Simulation summary

Within r2SCAN+rVV10, Me2AlCl on bare Al(111) (undissociated, 0.91 molecules/nm²) is found to have an adsorption-induced work function change of 0.11 eV.

Within r2SCAN+rVV10, adsorbed HfCl4 on bare Ti(0001) (undissociated, 0.84 molecules/nm²) (remark: may include a change of the slab's magnetic state; the slab's magnetism is unchecked; the slab's magnetism is probably much exaggerated; at best metastable, as a reacted form is lower in r2SCAN+rVV10) is found to have an adsorption-induced work function change of -0.23 eV and an adsorbate magnetic moment, Hirshfeld spin analysis, magnitude of 0.49 μB.

Within rev-vdW-DF2, CH3CCH adsorbed on the Al/Ni-terminated (110) surface of NiAl precovered with Al at 12.8 nm⁻² (A = 0.94 nm²) is found to have a work function change upon adsorption, ΔΦ of -0.47 eV and a top harmonic vibrational frequency of the adsorbed species of 2999 cm-1.

Within rev-vdW-DF2, Al(CH3CH(CH2)CH3)(iPr-amd) adsorbed on Al-terminated θ-CuAl2(001) (iPr-amd: N,N'-diisopropylacetamidinate) is found to have a Δφ on adsorption at 1.83 nm² per adsorbate of -0.52 eV and a top harmonic vibrational frequency of the adsorbed species of 3058 cm-1.

Within rev-vdW-DF2, Ti(cyclo[CCHCHCHCHCH]) adsorbed on Si/Ti-terminated Ti5Si3(0001) (remark: the program warned about an electronic state) is found to have a Δφ on adsorption at 1.44 nm² per adsorbate of -0.54 eV and a top harmonic vibrational frequency of the adsorbed species of 3095 cm-1.

chain-C6 adsorbed on Al-terminated Al3Ta(110) (chain-C6: a chain of bare carbon atoms) was studied in rev-vdW-DF2, where its Δφ on adsorption at 1.4 nm² per adsorbate equals 0.28 eV and its top harmonic vibrational frequency of the adsorbed species equals 1616 cm-1.

Si2H6 at the θ-TaN(0001) surface, fully NH-terminated on the next N sites (undissociated, 1.12 molecules/nm²) was studied in r2SCAN+rVV10 (remark: an idealized termination), where its adsorption-induced work function change equals 0.08 eV.

Al(Me-amd)(C2H5) adsorbed on Al-terminated RuAl(100) (Me-amd: N,N'-dimethylacetamidinate) was studied in rev-vdW-DF2, where its Δφ on adsorption at 1.07 nm² per adsorbate equals 0.06 eV and its top harmonic vibrational frequency of the adsorbed species equals 2994 cm-1.

Within r2SCAN+rVV10, C2H2 on TiN(111) with surface NH groups at full coverage in the next nitrogen lattice positions (undissociated, 1.08 molecules/nm²) (remark: an idealized termination) is found to have an adsorption-induced work function change of -0.02 eV.

Within r2SCAN+rVV10, adsorbed Si5H12 on bare Cu(111) (undissociated, 1.14 molecules/nm²) (remark: partly dissociated, with a bond stretched by over 18%; at best metastable, as a reacted form is lower in r2SCAN+rVV10) is found to have an adsorption-induced work function change of -0.50 eV.